{"formula": "NaC", "sg": "Immm", "xc": "HSE12", "calculated lowest direct band-gap energy E_dir [eV]": 5.228}
{"formula": "(0001)-oriented AcAt3 surface", "sg": "P6_3/m", "case": "9.8-Å-thick slab", "xc": "HSE06 hybrid DFT", "calculated lowest direct band-gap energy E_dir [eV]": 3.462}